DFT results

* caesium arsenate (Cs3AsO4) in Pnma, orthorhombic: r²SCAN calculated band gap 4.19 eV
* Sr4Zn3Sb8 in I-42m, tetragonal: HSE calculated band gap 0.00 eV
* C4H12O6P2 in P-1, triclinic: HSE calculated band gap 8.00 eV
* Ag8SiTe6 in Pmn21: HSE calculated band gap 1.19 eV
* CePrSbO2 in I4mm, tetragonal: HSE (remark: 4f levels left out) calculated band gap 0.00 eV
* MgTi4Se8 in C2/m: HSE calculated band gap 0.13 eV
* CsBiSnBr6 in P312: HSE calculated band gap 3.20 eV
* BaFe2O4 in P6322: HSE calculated band gap 4.60 eV